{"compound": "trigonal Ga3 In1 S1 Te3", "space_group": "P3m1", "method": "PET-OMAD-S+D3(BJ) (machine-learned potential)", "heat of formation [eV per atom]": -0.33}
{"compound": "BeCu2PbTe4", "space_group": "I-4", "method": "PBEsol", "heat of formation [eV per atom]": -0.10}
{"compound": "orthorhombic In2 Se1", "space_group": "Cmcm", "method": "BEEF-vdW", "heat of formation [eV per atom]": -0.33}
{"compound": "orthorhombic Pt5 Ti1", "space_group": "Cmmm", "method": "r²SCAN+rVV10", "heat of formation [eV per atom]": -0.67}
{"compound": "tetragonal Au1 Li1 Pd6 Pt4", "space_group": "I4/mmm", "method": "HSE06", "heat of formation [eV per atom]": -0.15}
{"compound": "Ba3CaMg2", "space_group": "P4/mmm", "method": "vdW-DF3-opt1", "remark": "doubtful: it includes the strain energy of another functional's geometry", "heat of formation [eV per atom]": -0.04}
{"compound": "orthorhombic Ag4 Cu1 Rh1", "space_group": "Pmmm", "method": "r2SCAN", "heat of formation [eV per atom]": 0.17}
{"compound": "tetragonal ordered Mg₀.₂Zn₀.₈Te", "space_group": "I4̄m2", "method": "r²SCAN+rVV10", "heat of formation [eV per atom]": -0.62}
{"compound": "orthorhombic Au1 Cd1 Cs1 Se2", "space_group": "Cmme", "method": "WC", "heat of formation [eV per atom]": -0.68}
{"compound": "trigonal Co2 Ge2 La1 Zr1", "space_group": "P3̄m1", "method": "PBEsol", "heat of formation [eV per atom]": -0.70}
{"compound": "hexagonal Nb1 Pt3", "space_group": "P6₃/mmc", "method": "OFR2", "remark": "doubtful: it includes the strain energy of another functional's geometry", "heat of formation [eV per atom]": -0.67}
{"compound": "orthorhombic Se4 Sn3 Sr1", "space_group": "Cmmm", "method": "r2SCAN", "heat of formation [eV per atom]": -0.87}
{"compound": "monoclinic ordered Sc₀.₅Al₀.₅N", "space_group": "P2/m", "method": "LDA", "heat of formation [eV per atom]": -1.85}
{"compound": "orthorhombic Si2 Ta3 Zr1", "space_group": "Fmm2", "method": "PET-OMat-S (machine-learned potential)", "heat of formation [eV per atom]": -0.59}
{"compound": "BiSb3Se6", "space_group": "Pm", "method": "LDA", "heat of formation [eV per atom]": -0.28}
{"compound": "cubic Mg1 P1 Zr3", "space_group": "Pm3̄m", "method": "MS-PBEl", "heat of formation [eV per atom]": -0.37}
{"compound": "monoclinic Bi1 Cd1 F8 Sb1", "space_group": "Cm", "method": "HSE06+D3(BJ)", "heat of formation [eV per atom]": -2.35}
{"compound": "rhombohedral Nb3 Ta2 Ti1", "space_group": "R3̄m", "method": "LAK", "remark": "doubtful: it includes the strain energy of another functional's geometry", "heat of formation [eV per atom]": 0.17}
{"compound": "tetragonal Ta2 Ti1", "space_group": "I4/mmm", "method": "PET-MAD-S 1.6 (machine-learned potential)", "heat of formation [eV per atom]": 0.05}
{"compound": "hexagonal Cu2 La1 Ni3", "space_group": "P6/mmm", "method": "r²SCAN+rVV10", "heat of formation [eV per atom]": -0.21, "lab value": "formation enthalpy -0.2216 eV/atom (298 K)"}
{"compound": "Al6GaSb3As4", "space_group": "R3m", "method": "r2SCAN", "heat of formation [eV per atom]": -0.41}
{"compound": "rhombohedral As1 Na1 Se2", "space_group": "R3̄m", "method": "optB88-vdW", "remark": "doubtful: it includes the strain energy of another functional's geometry", "heat of formation [eV per atom]": -0.56}
{"compound": "tetragonal Fe1 La3 Sn1", "space_group": "P4mm", "method": "PBEsol", "heat of formation [eV per atom]": -0.41}
{"compound": "rhombohedral Cu1 Ga1 La1 Pd1", "space_group": "R3m", "method": "HSE06", "heat of formation [eV per atom]": -0.67}